Computed values

Formula & Space group & System & Functional & Result \\
\hline
HgZn4SeTe4 & No. 8 & - & MACE-MPA-0 (machine-learned potential) & VRH shear modulus G 19.36 GPa; E_VRH 50.61 GPa; Hill-averaged Poisson ratio 0.307; speed of sound (longitudinal, polycrystalline) 3.445 km s⁻¹; polycrystalline transverse sound velocity 1.818 km s⁻¹; θD from elastic constants 195.2 K \\
K2RuF6 & P-3m1 & - & CHGNet 0.3.0 (machine-learned potential) & VRH shear modulus G 6.49 GPa; E_VRH 17.56 GPa; C11 40.28 GPa; C12 17.25 GPa; C13 12.34 GPa; C33 23.63 GPa \\
SiSb4Se7 & No. 164 & at the lattice parameters of SiBi4Se7 & r2SCAN+rVV10 & VRH shear modulus G 17.71 GPa; E_VRH 41.90 GPa; C11 79.14 GPa; C12 16.77 GPa; C13 8.70 GPa \\
Zn3SeTe2 & No. 21 & - & PET-OMAD-S (machine-learned potential) & VRH shear modulus G 28.38 GPa; E_VRH 73.11 GPa; Hill-averaged Poisson ratio 0.288; speed of sound (longitudinal, polycrystalline) 3.904 km s⁻¹; polycrystalline transverse sound velocity 2.131 km s⁻¹; θD from elastic constants 247.1 K \\
ZrNbSi2Sb2 & P4mm & - & PET-OMAD-S (machine-learned potential) & VRH shear modulus G 85.13 GPa; E_VRH 207.1 GPa; C11 198.4 GPa; C12 83.65 GPa; C13 76.03 GPa; C33 227.1 GPa \\
CsHgAlCl6 & No. 149 & - & PET-OMat-S (machine-learned potential) & VRH shear modulus G 4.88 GPa; E_VRH 13.25 GPa; C11 29.61 GPa; C12 19.28 GPa; C13 9.07 GPa; C33 16.92 GPa \\
LuRhH6 & No. 166 & - & PET-OMat-S (machine-learned potential) & VRH shear modulus G 43.58 GPa; E_VRH 109.6 GPa; C11 186.0 GPa; C12 44.74 GPa; C13 24.42 GPa; C33 132.4 GPa \\
C7H4Br2Se & No. 11 & - & r2SCAN+D3(BJ) & VRH shear modulus G 3.42 GPa; E_VRH 9.37 GPa; Hill-averaged Poisson ratio 0.371 \\
Ru2As2TeSe & No. 2 & - & PET-OMat-S (machine-learned potential) & VRH shear modulus G 76.86 GPa; E_VRH 191.2 GPa; Hill-averaged Poisson ratio 0.244; speed of sound (longitudinal, polycrystalline) 5.316 km s⁻¹; polycrystalline transverse sound velocity 3.095 km s⁻¹; θD from elastic constants 381.3 K \\
Ni2CuAl6 & Immm & - & MACE-MPA-0 (machine-learned potential) & VRH shear modulus G 50.16 GPa; E_VRH 129.6 GPa; Hill-averaged Poisson ratio 0.292; speed of sound (longitudinal, polycrystalline) 6.464 km s⁻¹; polycrystalline transverse sound velocity 3.504 km s⁻¹; θD from elastic constants 467.1 K \\
Ca2TiSe4 & No. 65 & - & GGA-PBEsol & VRH shear modulus G 25.57 GPa; E_VRH 63.49 GPa; 50th-percentile optical transition energy 2.818 eV; Hill-averaged Poisson ratio 0.242; speed of sound (longitudinal, polycrystalline) 4.342 km s⁻¹ \\
CrIr2 & No. 139 & - & SevenNet-0 (machine-learned potential) & VRH shear modulus G 53.99 GPa; E_VRH 152.1 GPa; C11 361.3 GPa; C12 251.6 GPa; C13 265.9 GPa; C33 273.3 GPa \\